- tetragonal PdNiGe [P4/nmm]: GGA-PBEsol lattice parameter along the a axis 3.582 Å, c lattice constant 6.209 Å, mass per unit volume 9.911 g/cm³, mean nearest-neighbour distance 2.385 Å, shortest interatomic distance 2.353 Å [experiment: a = 3.595, c = 6.272 Å (PbFCl type, X-ray diffraction), density 9.74 g/cm³ (PbFCl type, X-ray density, X-ray diffraction)]
- trigonal ScAu₂InO₄ [P3̄m1]: GGA-PBE lattice parameter along the a axis 3.309 Å, c lattice constant 12.38 Å